crystal  system  theory  remark  principal component of the ¹⁹⁷Au HFC tensor with the smallest absolute value [MHz]  middle-magnitude ¹⁹⁷Au hyperfine A-tensor eigenvalue [MHz]  largest-magnitude principal value of the ¹⁹⁷Au hyperfine tensor [MHz]  core-polarization contribution to the isotropic ¹⁹⁷Au hyperfine coupling [MHz]
corundum (alumina)  Au atom occupying an Al lattice site, charge -1, spin 1/2, about C1 symmetry, nucleus: Au with 6 O at 2.05 to 2.42 Å, part of the defect and with the most spin  hybrid DFT (HSE06)  transition-metal guests' couplings missed their lab check; the orbital term is left out, and may be large  -126  -137  -212  -99.8